Computed values

Formula & Symmetry & System & Method & Remark & Result \\
\hline
Ru(0001)-(2×2) with 0.25 ML of O in hcp sites & - & C atom (bonded to 3 H and N; one of 4 alike) of intact adsorbed Mo(NtBu)2(NMe2)2, θ = 0.57 nm⁻² & r²SCAN on r²SCAN+rVV10 geometries & - & atoms-in-molecules (AIM) charge on C in the ground state 0.29 e; QTAIM charge of C in the presence of the core hole, including the hole's charge -0.80 e; adsorbate Bader electron gain in the core-hole state (overstates charge transfer) 0.55; spread of initial-state C 1s binding-energy shifts over like sites (maximum minus minimum) 0.19 eV \\
a-In–Ga–Zn–O with cation ratio In:Ga:Zn = 5:1:6 & - & O atom (neighbours Zn at 1.98 Å (which has 5 O), Zn at 2.03 Å (4 O), In at 2.18 Å (6 O), In at 2.25 Å (6 O)), non-defective cell, melt-quench realization 7 & HSE06 ΔSCF on r²SCAN geometries & not checked against measurements; a learned potential made the glass & O 1s core-level binding energy shift relative to the O average in the defect-free film -0.06 eV \\
substitutional Ru on Ni sites at the Σ11 (113)[1$\bar{1}$0] symmetric tilt grain boundary of fluorite-type NiSi$_{2}$ & - & 0.72 nm² per solute atom & r2SCAN meta-GGA & not checked against measurements; the cut leaves faces that lie above the crystal's plain ones & change in Griffith work of interfacial separation per solute atom (Rice-Wang, negative if embrittling), solute kept at the site where cleavage finds it 0.85 eV; change in ideal work of separation per area, solute remaining where cleavage leaves it 0.19 J/m²; E(solute at its as-cleaved free-surface site) − E(solute substituted in bulk NiSi$_{2}$) 0.74 eV \\
bare (110) face of InP & - & surface In atom (bonded to 3 P, and to N of the adsorbate; 0.4 Å below the adsorbate-free surface's top heavy atom) beside intact adsorbed pyridine, θ = 0.68 nm⁻² & PBEsol ΔSCF on r²SCAN+rVV10 geometries & its lab check passed, but had no case like this & In 3d5/2 CLS relative to the substrate component 0.02 eV \\
HfO$_{2}$ (hafnium(IV) oxide) & Pca2$_{1}$ & pair made of an aluminum-for-hafnium substitution and an interstitial hydrogen atom, charge 0, C1 symmetry, local vibrational mode: the 2nd highest of 2, a bend or wag of H across its bond to O & r2SCAN meta-GGA & - & harmonic frequency shift on replacing the defect's hydrogen with deuterium -292.0 cm^-1; harmonic H/D frequency ratio with the defect's H replaced by D 1.359; change in harmonic vibrational frequency on ¹⁸O labelling of one ¹⁶O lying 0.98 Å from the H of the defect -2.1 cm^-1 \\
a-In–Ga–Zn–O with cation ratio In:Ga:Zn = 3:1:2 & - & In atom (bonded to 6 O; 3.79 Å from the defect) at interstitial H (charge -1; as H on metal; nearest metals Zn at 1.7 Å, In at 1.8 Å, In at 2.8 Å, In at 2.8 Å and Ga at 3.4 Å) & r2SCAN meta-GGA & not checked against measurements; a learned potential made the glass; usually not the lowest form at this charge; without the cell's charged background, about 0.2 eV higher per unit of positive charge; with the core hole its sign may differ & initial-state contribution to the In 1s binding energy shift from the average over In atoms in the defect-free film -0.30 eV; In 1s binding energy shift in the initial-state approximation, relative to the same atom without the defect 0.06 eV \\
one Cs atom on a free-standing InSe monolayer missing one Se atom from its upper face & - & - & RPBE on r²SCAN+rVV10 geometries & the same calculation in r2SCAN+rVV10 missed its lab check; may not be converged & saddle-point energy for passing through, measured from the free-atom limit 1.15 eV; transition-state energy for passing through the sheet, relative to an adatom on the pristine sheet 2.56 eV \\
a-In–Ga–Zn–O with cation ratio In:Ga:Zn = 3:1:1 & - & O atom (of those within 4 Å) whose 1s level changes most at an O vacancy (charge +2) & LAK with a full core hole on r²SCAN geometries & such values missed their lab check; a learned potential made the glass; some sites aren't minima in HSE06; some sites include a lasting rearrangement of the glass & 1-sigma spread of the intensity-weighted mean energy of the O K-edge absorption over 34 sites 0.26 eV; spectral center of mass of the oxygen K-edge XAS within 528–548 eV, after 1 eV broadening and alignment to the measured ZnO peak, mean over the 5 oxygen sites whose bonded neighbors are 2 indium, 1 gallium and 1 zinc 538.26 eV; centroid of the O K-edge X-ray absorption spectrum between 528 and 548 eV, broadened by 1 eV, aligned to the experimental peak of ZnO and averaged over the 4 sites where O is coordinated by 3 In 538.09 eV; centroid of the O K-edge X-ray absorption spectrum between 528 and 548 eV, broadened by 1 eV, aligned to the experimental peak of ZnO and averaged over the 4 sites where O is coordinated by 4 In 538.03 eV; spectral center of mass of the oxygen K-edge XAS within 528–548 eV, after 1 eV broadening and alignment to the measured ZnO peak, mean over the 5 oxygen sites whose bonded neighbors are 1 indium, 1 gallium and 1 zinc 538.60 eV \\
a C dangling bond (backed by three Si, a C adatom over a second-layer C) with P in place of the C near the interface of SiO2 on the polar faces of 4H-SiC & - & 0.4 Å into the amorphous SiO2 from interface 1, the Si face, (0001), of 4H-SiC against SiO2 & HSE06 hybrid DFT & one site in one model & M$_{tot}$ (spin) for charge state 0 0.00 μ_B; shortest bond length of the P atom, to Si, charge state 0 2.349 Å; IAO partial charge on P (charge state 0) -0.22 e \\
additional F atom in a-Ru$_{72}$B$_{28}$ & - & in one cell, at the highest saddle of the easiest endless path, with nearby atoms B 1.89, Ru 2.11, Ru 2.22, Ru 2.27, Ru 2.28 Å away, without zero-point energy & r2SCAN meta-GGA & not checked against measurements; a most stable site has a host atom moved to another place, and a lower one may have been missed; for H in metallic glasses such barriers are mostly above the measured ones; a learned potential made the glass & activation energy for diffusion Q$_{d}$ 2.59 eV \\
RhAl (rhodium aluminide) & Pm$\bar{3}$m & rhenium diffusing by the vacancy mechanism, replacing aluminum, with an aluminum-site vacancy as its partner & RPBE on r²SCAN geometries & the same calculation in r2SCAN missed its lab check & activation energy of diffusion at a fixed vacancy concentration 3.04 eV \\
zircon-type hafnium(IV) silicate & - & interstitial nitrogen atom & HSE06 hybrid DFT & a lower state may be missing; an unsure finite-size correction; the carriers may be the host's own; a charge may not be stable; the host's gap may be too narrow; the guest may have taken a host atom's site; this method missed its lab check & charge-state transition level (5+/3+) referenced to the VBM 0.42 eV; charge-state transition level (5+/3+) under the CBM 6.83 eV \\
gaseous SiO(OH) & - & name: hydroxooxosilicon & binary-encounter-Bethe (BEB) theory on G0W0 levels//ωB97X-D3(BJ) & not checked against measurements & k$_{ion}$ (Maxwellian electrons, k$_{BT}$ = 2 eV) 1.1e-16 m³/s; k$_{ion}$ (Maxwellian electrons, k$_{BT}$ = 3 eV) 1e-15 m³/s; k$_{ion}$ (Maxwellian electrons, k$_{BT}$ = 5 eV) 7.5e-15 m³/s; k$_{ion}$ (Maxwellian electrons, k$_{BT}$ = 10 eV) 4.1e-14 m³/s \\
w-Zn$_{0.67}$Mg$_{0.33}$O with 4.17% Se on the anion sublattice & - & zero stress, one Zn$_{32}$Mg$_{16}$O$_{46}$Se$_{2}$ special quasirandom structure (SQS) & HSE06 hybrid DFT & not checked against measurements & kt2 (electromechanical coupling) 11.2 % \\
Pt (platinum) & Fm$\bar{3}$m & interstitial sulfur atom, most favorable position, S 4-fold coordinated by Pt & r2SCAN meta-GGA & run without spin, though r2SCAN would give the crystal moments & d$_{min}$(S-Pt) 2.10 Å; d(S–nearest ideal Pt site) 1.71 Å \\
bare (100) face of TiN & - & surface Ti atom (bonded to 5 N, and to C of the adsorbate; 0.1 Å above the adsorbate-free surface's top heavy atom) beside the adsorbed product of the step AlEt3 → AlEt2* + Et*, θ = 0.86 nm⁻² & PBEsol ΔSCF on r²SCAN+rVV10 geometries & its lab check passed, but had no case like this; the product may have lower forms & Ti 2p3/2 CLS relative to the substrate component 0.21 eV \\
Mo$_{2}$C (molybdenum hemicarbide) & Pbcn & iridium diffusing by the vacancy mechanism, replacing molybdenum, paired with a molybdenum vacancy, with a < c < b & PBEsol on r²SCAN geometries & not checked against measurements & binding energy of the solute–vacancy pair (positive values mean binding) 0.45 eV \\
diamond-cubic germanium & - & gallium–vacancy pair, at the measured lattice, charge 0, spin 1/2, about Cs symmetry, nucleus: Ge with 4 Ge at 2.45 to 2.48 Å, 2.48 Å from the atom with the most spin, mean of 2 alike & HSE06 hybrid DFT & sensitive to the k-mesh; rough, as it's sensitive to the k-mesh; the isotropic part lacks core polarization & ⁷³Ge hyperfine principal value A$_{1}$ (ordered by increasing magnitude) -5.65 MHz; ⁷³Ge principal hyperfine coupling constant of intermediate magnitude -6.51 MHz; principal ⁷³Ge HFCC of greatest magnitude -13.5 MHz \\
bixbyite In$_{2}$O$_{3}$(111) fluorinated to 10.1 F nm⁻² & - & etch step *InF3 + *O + HF(g) + HF(g) → *InF3-F + *O-H + HF(g) (HF splitting its H-F bond over InF3 and O, with a second HF as the proton's relay), at a site with one In that starts bonded to O at 2.09, O at 2.17, O at 2.29, F at 2.11, F at 2.16 and F at 2.24 Å, 1.78 nm² cell & r²SCAN+rVV10 & the surface has many forms, and lower ones may exist & ZPVE correction to ΔE$_{coads}$ of the two molecules in the pre-reaction state 0.12 eV \\
alpha-aluminum(III) oxide & - & interstitial ruthenium atom, charge +1, spin 1/2, about Ci symmetry, nucleus: Al with 6 O at 1.84 to 1.97 Å, 3.67 Å from the atom with the most spin, mean of 2 alike & HSE06 hybrid DFT & the isotropic part lacks core polarization & a$_{iso}$(²⁷Al) 1.57 MHz; axial part b of the aluminum-27 hyperfine interaction (A∥ = A$_{iso}$ + 2b) 0.39 MHz \\
Ruddlesden-Popper phase Sr$_{4}$Zr$_{3}$O$_{10}$ & - & (001)-oriented film under +2% biaxial strain, space group P21/c, axes of the ideal Ruddlesden-Popper cell with a ≤ b & DFT (PBEsol) & not checked against measurements; the Ruddlesden-Popper cell can't hold tilts that may lower it & unit-cell dimension a 4.182 Å; lattice parameter b 4.182 Å; length of lattice vector c 28.517 Å; formula unit volume V$_{fu}$ 249.38 Å3; mean octahedron–anion–octahedron bond angle 157.5 °; maximum deviation of the cell angles from 90° 0.3 ° \\
antipolar orthorhombic (Pbca) Hf0.5Zr0.5O2 with Al on 6.25% of the cation sites and W on 3.12% of the cation sites & - & stress-free, one quasi-random Zr15Hf14Al2WO64 cell & r²SCAN+rVV10 & not checked against measurements & smallest pseudocubic lattice constant 4.983 Å; b$_{pc}$ (a$_{pc}$ ≤ b$_{pc}$ ≤ c$_{pc}$) 5.047 Å; longest pseudocubic lattice constant 5.209 Å \\
clean Ag(111) & - & etch step CF4(g) → CF3 (on 1 Ag) + F (on 3 Ag) (CF4 breaking its C-F bond), periodic surface cell, 1.15 nm² in area & transition-state theory on rev-vdW-DF2//r²SCAN+rVV10 & not checked against measurements & lg(r/s⁻¹) per free surface site at 25 °C, starting from the gas at a pressure of 1 Torr -26.7; lg(r/s⁻¹) per free surface site at 250 °C, starting from the gas at a pressure of 1 Torr -13.3; lg(r/s⁻¹) per free surface site at 600 °C, starting from the gas at a pressure of 1 Torr -6.0; log10 k (k in s⁻¹) at 25 °C, starting from the adsorbed state -18.3 \\
ordered Hf$_{0.5}$Zr$_{0.5}$O$_{2}$ & Pc & pair made of an aluminum-for-hafnium substitution and a lanthanum-for-hafnium substitution, polar orthorhombic phase, Hf and Zr in alternate (001) planes, charge -2, atom: O with 2 Zr at 2.02 to 2.19 Å and 1 Hf at 2.05 Å, 2.9 Å from the defect & PBEsol ΔSCF on r²SCAN geometries & such values missed their lab check & ΔE$_{B}$(O 1s) relative to the same site in the perfect lattice -1.03 eV; O 1s core-level shift with respect to the site-averaged pristine bulk value -0.80 eV \\